- K3ReH6 (Fm-3m), Sr substituting for K (6-fold site), 1 in 12: DFT-PBEsol total spin magnetic moment of the cell 7.001 μB, max. atomic spin moment m<sub>s</sub> 1.660 μB
- GdKS<sub>2</sub> (R-3m), neutral gadolinium-site vacancy (V<sub>Gd</sub>), 28-atom simulation cell: MS0 total spin magnetic moment of the cell 39 μB, max. atomic spin moment m<sub>s</sub> 6.844 μB
- GaAgBr<sub>2</sub>I<sub>2</sub> (P1), neutral silver-site vacancy (V<sub>Ag</sub>), 30-atom simulation cell: DFT-r2SCAN total spin magnetic moment of the cell 0.966 μB, max. atomic spin moment m<sub>s</sub> 0.097 μB
- FeLa<sub>2</sub>NaO<sub>6</sub> (R-3), iron-site cobalt (Co<sub>Fe</sub>), sublattice concentration 1/4: r²SCAN+rVV10 total spin magnetic moment of the cell 11 μB, max. atomic spin moment m<sub>s</sub> 2.472 μB
- PdTl<sub>2</sub>Cl<sub>3</sub>Br (Amm2), bromine-site tellurium (Te<sub>Br</sub>), sublattice concentration 1/4: DFT-PBEsol total spin magnetic moment of the cell 0.926 μB, max. atomic spin moment m<sub>s</sub> 0.264 μB
- ScSbO<sub>4</sub> (I4<sub>1</sub>md), neutral antimony-site vacancy (V<sub>Sb</sub>), 24-atom simulation cell: MS-B86bl total spin magnetic moment of the cell 5 μB, max. atomic spin moment m<sub>s</sub> 0.750 μB
- Li2MnBr4 (Cmmm), Cl substituting for Br (5-fold site), 1 in 16: DFT-r2SCAN total spin magnetic moment of the cell 20 μB, max. atomic spin moment m<sub>s</sub> 4.608 μB
- Nb<sub>2</sub>TiMgO<sub>8</sub> (C2), niobium-site germanium (Ge<sub>Nb</sub>) (8-fold site), sublattice concentration 1/4: mBJ total spin magnetic moment of the cell 1 μB, max. atomic spin moment m<sub>s</sub> 0.397 μB